Simulation summary

orthorhombic CuSe<sub>2</sub>, +1.6% biaxial strain in the (001) plane by DFT-PBEsol => longest center-to-vertex distance in the Se coordination polyhedron 2.566 Å, ε<sub>⊥</sub> (normal to the (001) plane) -1.712 %
platinum palladium selenide (PtPdSe<sub>4</sub>) (P2<sub>1</sub>/c), -0.8% uniaxial strain along [001] by DFT-PBEsol => longest center-to-vertex distance in the Se coordination polyhedron 2.444 Å, strain averaged over the two transverse directions 0.321 %